Simulation summary

Q: What does RPBE ΔSCF on r2SCAN+rVV10 geometries give for a surface Cu atom (bonded to 9 Cu, and to In of the adsorbate; level with the adsorbate-free surface's top heavy atom; one of 3 alike) beside intact adsorbed InMe3 on bare (111)-oriented copper surface (1.14 nm⁻² coverage) (remark: its lab check passed, but had no case like this; at best metastable, as a reacted form is lower)?
A: The BE(Cu 2p3/2) relative to the Fermi edge with single-line experimental calibration is 932.64 eV and the EB(Cu 2p3/2) − EB(substrate Cu 2p3/2) is -0.17 eV.

Q: What does transition-state theory with Eckart tunneling on ωB97M-V//ωB97X-D3(BJ) give for MoOCl4 + N2H4 → Mo(NH2NH)(OH)Cl4 (addition, gas phase) (remark: not checked against measurements; may be far slower at low pressure)?
A: The log₁₀ reaction probability per collision (100 °C, high-pressure limit) is -11.5, the log₁₀ reaction probability per collision (200 °C, high-pressure limit) is -10.5, the log₁₀ reaction probability per collision (300 °C, high-pressure limit) is -9.8 and the log₁₀ reaction probability per collision (400 °C, high-pressure limit) is -9.2.

Q: What does RPBE//rev-vdW-DF2 give for the reaction Mo((CH3)3CN)2(N(CH3)2)2(g) → Mo(s) + 2 CH3C(CH2)CH3(g) + 2 CH3NCH2(g) + 2 H2(g) + N2(g) (remark: this method missed its lab check, putting depositions too far uphill)?
A: The ΔE_rxn (electronic) is 2.61 eV, the ΔG_rxn (200 °C, each gas at 1 bar) is -2.39 eV, the ΔG_rxn (300 °C, each gas at 1 bar) is -3.27 eV and the ΔG_rxn (400 °C, each gas at 1 bar) is -4.16 eV.

Q: What does r2SCAN+rVV10 give for w-BeO with a 180° domain wall on (31-40) (at +2% biaxial strain transverse to the polar axis, IDB* domain wall, kink-to-kink distance 3½ cells, step carried by the kinks already present) (remark: not checked against measurements; small changes of the gap are unreliable)?
A: The calculated energy gap (of a single domain, on the supercell's k-mesh) is 8.10 eV, the calculated energy gap (with the walls, on the supercell's k-mesh) is 8.00 eV, the valence band maximum referenced to the monodomain VBM is 0.06 eV and the CBO relative to a single domain is -0.03 eV.

Task: estimate the ωB97M-V/C-PCM//B3LYP-D4 result for the aqueous cleavage of the Si-O bond of Si(CH3)3-OSiH3 (a cluster model of a low-k organosilicate) by water (helped by acetic acid) (3 further explicit waters, etchant at 1 mol/L, direct path with no adduct) (remark: this method missed its lab check; the change with temperature is unreliable).
Answer: log10 k (Eyring, per bond, k in s⁻¹, 80 °C, 1 M etchant) -5.3

Task: estimate the r²SCAN result for an O atom (neighbours Ga at 1.82 Å (which has 4 O), Ga at 2.02 Å (4 O), In at 2.12 Å (5 O); 2.57 Å from the defect) at interstitial H (charge -1; as H on metal; nearest metals Ga at 1.6 Å, Ga at 2.4 Å, Ga at 2.7 Å, Ga at 2.8 Å and Zn at 3.4 Å) in a-In–Ga–Zn–O with cation ratio In:Ga:Zn = 1:2:1 (remark: such values missed their lab check; a learned potential made the glass; usually not the lowest form at this charge).
Answer: ¹⁷O QCC (C_Q) 4.20 MHz and quadrupolar asymmetry parameter ηQ 0.35

Q: What does HSE06-D3(BJ)//r2SCAN+rVV10 give for the reaction Mo(cht)(CO)3 → Mo(cht)(CO)2* + CO (Mo(cht)(CO)3 = tricarbonyl(cycloheptatriene)molybdenum) on OH-terminated a-MoO3 (4.1 OH/nm²) as a model for molybdenum native oxide (in-plane cell area 1.46 nm²) (remark: r2SCAN+rVV10 missed its lab check on barriers; from a constrained structure, not a true saddle; one patch of a glass that a learned potential made)?
A: The transition-state energy relative to the separated reactants is -0.48 eV.

Task: estimate the r2SCAN+rVV10 result for an In atom (in ClIn; bonded to Cl, and to 2 Ru of the surface) of reacted InCl3 (split into ClIn (on Ru) and 2 × Cl (on Al and Ru)) on pristine RuAl (110) facet (1.00 nm⁻² coverage) (remark: other products may be lower).
Answer: bonded In–Cl distance 2.56 angstrom, shortest In–Ru bond length to the surface 2.59 angstrom, d_max(In–Ru_surf) 3.24 angstrom and z − z(top heavy atom of the adsorbate-free surface) 2.4 angstrom

Task: estimate the rev-vdW-DF2 result for the reaction CH2OH* → CHOH* + H* on W(110) (remark: not checked against measurements).
Answer: reaction energy E_rxn, non-interacting separate adsorbates -0.32 eV

Task: estimate the ωB97M(2) with measured sublimation enthalpies and rev-vdW-DF2's formation energy of the solid result for the reaction Cu(dmap)2(g) + 2 Al(CH3CH(CH2)CH3)3(g) → CuAl2(s) + Hdmap(g) + CH3N(CH3)CH2C(CH3)O(g) + 6 CH3C(CH2)CH3(g) + 3 H2(g) (Hdmap: 1-dimethylamino-2-propanol, dmap: 1-dimethylamino-2-propoxide) (remark: the same calculation in ωB97M-V missed its lab check).
Answer: ΔHr at 298 K 3.20 eV

Q: What does ωB97X-D3(BJ) give for the gas-phase silylation Ir(acac)(cod) + SiH4 → Ir(SiH3)(cod) + Hacac (Hacac: acetylacetone (enol), acac: acetylacetonate, cod: 1,5-cyclooctadiene)?
A: The length of the first reactant's iridium–oxygen bond undergoing reaction is 2.06 angstrom, the Ir-O Mayer BO (reacting bond, reactant 1) is 0.87, the net charge on the Ir atom in reactant 1 by Hirshfeld partitioning is 0.20 e, the separation between the H and Si atoms of the second reactant's reacting bond is 1.48 angstrom and the Mayer bond order (MBO) of the reactive H–Si bond in the second reactant is 0.96.

Task: estimate the B2GP-PLYP-D3(BJ)//ωB97X-D3(BJ) result for the gas-phase ion-pair formation e⁻ + guan → (CH3)2CHNCNCH(CH3)2⁺ + NMe2⁻ + e⁻ (parent molecule: the neutral radical of the N,N'-diisopropyl-2-dimethylamidoguanidinato ligand) (remark: not checked against measurements).
Answer: thermochemical threshold at 0 K 8.48 eV

Task: estimate the HSE06 on r2SCAN+rVV10 geometries result for Ca-doped rocksalt ZnO with 50% of the cation sites substituted (zero external stress, random alloy modelled by one Zn24Ca24O48 SQS) (remark: the same calculation in r2SCAN+rVV10 missed its lab check).
Answer: energy relative to the wurtzite-type (B4) structure 28.2 meV per formula unit

Q: What does optB88-vdW//r2SCAN+rVV10 give for an inhibitor layer of 3-hexyne (bound by hexyne → C6H9* + ½ H2) on bare Co(0001) (1.47 nm² cell) (remark: r2SCAN+rVV10 missed its lab check on layers' densities and losses)?
A: The saturation coverage θ_sat (filled until no sites remain or further molecules gain over 2.0 eV less than the first) is 3.4 molecules per nm².

Q: What does rev-vdW-DF2//r2SCAN+rVV10 give for the etch step (*O)SiCl3 + HF(g) → *OH + SiCl3F(g) (HF breaking the last Si-O back bond; once the site has reacted with 2 HCl) on amorphous SiO2 with a surface OH concentration of 4.1 × 10¹⁴ cm⁻² (fourfold-coordinated Si, initially 1.61 Å from O and 2.01/2.03/2.04 Å from its Cl neighbors, 1.61 Å bond dissociates, 1.45 nm² simulation cell) (remark: not checked against measurements; one patch of a glass that a learned potential made; one site of one small amorphous model; the surface is metastable, as it has a lower form)?
A: The pre-reaction adsorption energy (negative = favorable) is -0.59 eV, the energy of the separated products relative to the separated reactants is -0.08 eV, the energy of the separated products relative to the separated reactants for the best site found is -0.26 eV and the reaction energy from separated reactants to adsorbed products is -0.35 eV.

Task: estimate the rev-vdW-DF2 result for CH3* on Rh(111) (remark: this method missed its lab check on binding energies).
Answer: harmonic ΔG_ads at 200 °C, 10 Pa -0.94 eV, harmonic ΔG_ads at 300 °C, 10 Pa -0.69 eV and harmonic ΔG_ads at 400 °C, 10 Pa -0.45 eV

Q: What does HSE06 on r2SCAN geometries give for a Ga atom (bonded to 4 O; 3.03 Å from the defect) at an O vacancy (charge 0; the missing O was bonded to 1 Ga and 2 Zn; nearest metals Ga at 1.6 Å, Zn at 1.7 Å, Zn at 2.1 Å, Zn at 2.9 Å and Ga at 3.0 Å) in InGaZnO4 in a low-density amorphous state at 5.24 g/cm³ (remark: such values missed their lab check; a learned potential made the glass; includes a lasting rearrangement of the glass; the sign means little, as η is near 1)?
A: The C_Q(⁷¹Ga) is 15.3 MHz.

Task: estimate the PBEsol on HSE06 geometries result for the mean line of the regular N atoms inside the Al0.25Ga0.75N in a stack of pseudomorphic Al0.25Ga0.75N layer on a GaN(0001) substrate (remark: one small model of the interface; the alloy is an ordered stand-in).
Answer: standard deviation of the initial-state N 1s core-level shift across atoms 0.03 eV

Q: What does GGA-PBEsol give for the band of the rock of SiH2 bonded to Cl and Si (mixed with the motion of the slab's own bonds; one mode per cell) at the reacting site after the step SiH3Cl(g) → SiH2Cl* + H* (at the two atoms of one dimer (bare Si and bare Si)) on (2×1) reconstruction of clean Si(001) (2.4 nm² per periodic cell) (remark: not checked against measurements; the product may have lower forms; rough, from few k-points)?
A: The integrated IR absorption intensity per cell, summed over both in-plane polarisations is 10 km/mol.

Task: estimate the B2GP-PLYP-D3(BJ)//ωB97X-D3(BJ) result for the gas-phase ion-pair formation e⁻ + GaMe3(NMe3) → GaMe3⁻ + NMe3⁺ + e⁻ (remark: not checked against measurements).
Answer: thermochemical threshold at 0 K 8.83 eV

Q: What does r2SCAN with HSE06 band edges + a polaron self-interaction correction give for Ag(Al) in zincblende AlAs (remark: less sure for a partly filled d or f shell; may be too deep; a charge may not be stable)?
A: The (2−/−) CTL above the VBM is 1.34 eV and the (2−/−) CTL below the CBM is 0.75 eV.

Task: estimate the HSE06 on r2SCAN+rVV10 geometries result for rock salt Al0.67Sc0.33N with Be on 4.17% of the cation sites and O on 4.17% of the anion sites (stress-free, one quasi-random Al30Sc16Be2N46O2 cell) (remark: the same calculation in r2SCAN+rVV10 missed its lab check).
Answer: energy relative to the wurtzite-type (B4) structure 124.8 meV per formula unit

Q: What does HSE06 on r2SCAN+rVV10 geometries give for a MoSSe/MoSe2 heterobilayer with AbA CaC stacking (MoSSe on top, Se-Mo-S from bottom to top) (stacking notation starts at the bottom, capitals mark anions, common in-plane lattice imposed on the layers) (remark: not checked against measurements)?
A: The vacuum-aligned VBM at Γ (upper-side vacuum) is -6.270 eV, the projected weight of the highest-energy valence band state on layer 1 from the bottom is 24 %, the projected weight of the highest-energy valence band state on layer 2 from the bottom is 76 %, the vacuum-aligned CBM at K (top-side vacuum reference) is -4.578 eV, the layer-projected weight of the conduction band minimum (CBM) on layer 1 from the bottom is 0.00 % and the layer-projected weight of the conduction band minimum (CBM) on layer 2 from the bottom is 100 %.

Q: What does DD-PBE0 on HSE06 geometries give for a nearest-neighbor N(O)–Mg(Hf) pair in monoclinic HfO2 (charge +2, spin 1/2, on the O site with 3 Hf at a mean 2.08 Å, about C1 symmetry, nucleus: O with 1 N at 1.31 Å and 2 Hf at 2.15 to 2.44 Å, 1.31 Å from the atom with the most spin)?
A: The a_iso(¹⁷O) is -20.1 MHz, the b(¹⁷O) in A∥ = a + 2b is -36.6 MHz, the oxygen-17 quadrupole coupling constant (QCC) is -11.5 MHz and the integrated spin magnetization in the atom's Voronoi volume is 0.205 electrons.